Computed values

| Compound | Space group | Case | Theory | Remark | Result |
|---|---|---|---|---|---|
| adsorbate-free Ir (111) facet | - | Ge atom (in GeH3; bonded to 3 H, and to Ir of the surface) of the adsorbed product of the step GeH4 → GeH3* + H*, surface coverage 0.98 nm⁻² | RPBE ΔSCF on r2SCAN+rVV10 geometries | not checked against measurements; a 3p hole stands in for the 3d one; the product may have lower forms | E_B(Ge 3d5/2) + Φ(adsorbate-free surface) − E_B(Ge 3d5/2 of Ge bonded to 4 H in gas-phase GeH4) -2.76 eV |
| baddeleyite-type HfO2 | - | N–Si defect pair (N_O–Si_Hf), charge +2, spin 1/2, on the O site with 3 Hf at a mean 2.08 Å, about C1 symmetry, nucleus: Si with 4 O at 1.71 to 1.78 Å and 1 N at 1.82 Å, part of the defect, 1.82 Å from the atom with the most spin | hybrid DFT (HSE06) | - | net unpaired spin inside the atomic Voronoi polyhedron -0.003 electrons; net s-electron spin within the atom's projector augmented-wave sphere -0.003 electrons; p-projected spin magnetization within the atom's PAW sphere -0.005 electrons; d-orbital spin population in the atom's PAW sphere 0.002 electrons |
| TiSi2 | Fddd, #70 | unsupported (001) film with a thickness of 0.85 nm, made, a < b < c, 4 atomic layers thick, T = 300 K, transport along [1-10] | PBEsol on rescaled r2SCAN geometries | not checked against measurements | ballistic conductance divided by width (G_b/W) 6.62 G₀/nm; Sharvin conductance per unit cross section G_Sh/A 0.605 ×10¹⁵ S/m²; ballistic conductance per unit area normalised by its bulk value 0.968; electrical conductivity normalized to the bulk value for the same constant relaxation time 0.573 |
| Mo3Si | Pm-3n, #223 | H interstitial, alternative low-energy configuration, H coordinated to 1 Si and 3 Mo, 1.63 Å from the closest Si site of the defect-free lattice | DFT (r2SCAN) | not checked against measurements | energy relative to the most stable r2SCAN site (H with 4 Mo neighbors) excluding zero-point energy 0.20 eV |
| interstitial O in amorphous In-Ga-Zn-O with an In:Ga:Zn atomic ratio of 1:1:4 | - | at a site where it rests at charge 0 as a peroxide ion, with O bonded to Zn at 2.00 Å, In at 2.23 Å, and O bonded to Zn at 1.97 Å, Zn at 1.98 Å, Fermi level at the conduction band minimum, against ½O2 | DD-PBE0 | a learned potential made the glass; not checked against measurements, and a related check on crystals missed; one site in one model | energy of formation for charge state 0 0.74 eV |
| intermediate in the aqueous oxidation of the Si-Si bond of SiH(SiH3)2-SiH3 (a cluster model of silicon) by H2O2 with F⁻ | - | 3 further explicit waters, etchant at 1 mol/L, its parts already together, multistep oxidation; at this point: with the bond whole | ωB97M-V/SMD//B3LYP-D4 | - | Si-Si WBO (bond to leaving group) 0.91; net atomic charge of the silicon centre from intrinsic atomic orbitals -0.04 e; IAO-derived partial atomic charge on the Si being displaced 0.55 e |
| amorphous SiO2 with 4.1 OH per nm² | - | reaction O-H* + MoO2Cl2 → O-MoO2Cl* + HCl at a full inhibitor layer of butyltrihydroxysilane (bound by Si(nBu)(OH)3 + H* → SiC4H11O2* + H2O; 2.8 per nm²), 1.45 nm² cell | ωB97M-V//r2SCAN+rVV10 | not checked against measurements; an unconfirmed saddle; one patch of a glass that a learned potential made; the slab has a lower form | E_TS − E(separated reactants) 0.28 eV; transition-state energy relative to the adsorbed state 1.35 eV |
| adsorbate-free Mo (110) facet | - | O atom (bonded to C, and to 2 Mo of the surface) of intact adsorbed MeCHO, surface coverage 0.89 nm⁻² | RPBE ΔSCF on r2SCAN+rVV10 geometries | - | Fermi-referenced O 1s XPS binding energy calibrated to a single measured peak 531.25 eV |
| centrosymmetric orthorhombic (Pbcn) Hf0.5Zr0.5O2 with Ce dopants on 6.25% of the metal sites | - | +2% biaxial strain relative to the polar phase's (111) plane, lowest-energy orientation for this phase, one Hf15Zr15Ce2O64 SQS cell | DFT (r2SCAN) | not checked against measurements | energy relative to the polar o-phase (Pca2_1) film 33.4 meV per formula unit |
| bare GaN(10-10) slab | - | etch step (*N)2(*NH)GaCl → the surface without it + GaCl(g) (GaCl leaving; once the site has reacted with 1 HCl), computational cell spanning 0.99 nm² in the surface plane | RPBE//r2SCAN+rVV10 | not checked against measurements; it's only for a move to another site | reaction energy (to the adsorbed products, before desorption) 2.72 eV |
| Al3Sc | Pm-3m, #221 | chemical (antisite) disorder, degree of long-range order η = 0.90, 1 for perfect order, 0 for a random alloy | LDA on PBEsol geometries | - | DOS at E_F 0.41 states/(eV atom); ΔE per atom with respect to the ideal crystal 0.063 eV per atom |
| tetragonal (P42/nmc) HfO2 with Si on 6.25% of the cation sites | - | clamped to the polar phase's (001) plane at 0% biaxial strain, in its own lowest orientation, one quasi-random Hf30Si2O64 cell | r2SCAN+rVV10 | not checked against measurements; the tetragonal cell is distorted, and is tetragonal only on average | computed bandgap (counting any defect levels) 5.07 eV |